Q: What does GGA-PBEsol give for Be substituting for Ga in In2Ga2PAs3 (P-4m2) (1 in 8)?
A: The substitution energy E_sub is 0.70 eV.

Task: estimate the SevenNet-l3i5 (machine-learned potential) result for yttrium on the tantalum site in β-TaNO (#14) (1 in every 8 substituted).
Answer: substitution energy E_sub 0.48 eV

Task: estimate the LDA result for C substituting for N (next to 1 Ge, 1 Hf and 2 Si) in HfGe3Si2N8 (C2/m) (1 in 16) (remark: doubtful: it includes the strain energy of another functional's geometry).
Answer: substitution energy E_sub 3.90 eV

Task: estimate the r²SCAN+SOC result for In substituting for Ga (site 2 of 2) in D022 HfGa3 (I4/mmm) (1 in 27) (remark: doubtful: it includes the strain energy of another functional's geometry).
Answer: substitution energy E_sub 0.43 eV

Q: What does GGA-PBEsol give for cobalt on the nickel site (site 2 of 3) in Mg-Hf-Ni compound MgHf2Ni9 (#12) (1 in every 27 substituted)?
A: The substitution energy E_sub is 0.31 eV.

Q: What does MACE-MPA-0 (machine-learned potential) give for aluminum on the gallium site in Hf-Fe-Ga compound Hf4FeGa (#124) (1 in every 4 substituted)?
A: The substitution energy E_sub is 0.37 eV.

Q: What does r²SCAN give for zinc on the aluminum site in Hf-Rh-Al compound HfRhAl (#62) (1 in every 8 substituted)?
A: The substitution energy E_sub is 0.71 eV.

Q: What does HSE give for Zn substituting for Al (next to 7 Al, 6 Fe and 1 La) in LaFe5Al7 (C2) (1 in 14) (remark: doubtful: it includes the strain energy of another functional's geometry)?
A: The substitution energy E_sub is 0.62 eV.

Q: What does LDA give for lead on the aluminum site in Mn-Al compound MnAl12 (#204) (1 in every 24 substituted) (remark: doubtful: it includes the strain energy of another functional's geometry)?
A: The substitution energy E_sub is 1.51 eV.

Task: estimate the TM result for cobalt on the nickel site in O1-nickel dioxide (#164) (1 in every 18 substituted) (remark: doubtful: it includes the strain energy of another functional's geometry).
Answer: substitution energy E_sub -0.51 eV

Task: estimate the GGA-PBEsol result for manganese on the titanium site (site 1 of 3) in HfTi3C2N2 (#99) (1 in every 12 substituted).
Answer: substitution energy E_sub 3.67 eV

Q: What does GGA-PBEsol give for mercury on the gallium site (site 2 of 2) in V-Ga compound VGa3 (#139) (1 in every 27 substituted)?
A: The substitution energy E_sub is 0.95 eV.

Q: What does r²SCAN+rVV10 give for Co substituting for Pt in Ba6PtAs2 (P-1) (1 in 4) (remark: doubtful: it includes the strain energy of another functional's geometry)?
A: The substitution energy E_sub is 3.72 eV.

Task: estimate the rev-vdW-DF2 result for Cd substituting for Ga (site 1 of 3) in La2Pt3InGa4 (C222) (1 in 12) (remark: doubtful: it includes the strain energy of another functional's geometry).
Answer: substitution energy E_sub 1.19 eV

Q: What does r²SCAN+rVV10 give for Ag substituting for In (site 1 of 2) in epsilon-InSe (P-6m2) (1 in 16) (remark: doubtful)?
A: The substitution energy E_sub is 2.11 eV.

Q: What does HSE give for arsenic on the tin site in Cu-Sn compound Cu10Sn3 (#176) (1 in every 6 substituted) (remark: doubtful: it includes the strain energy of another functional's geometry)?
A: The substitution energy E_sub is 0.42 eV.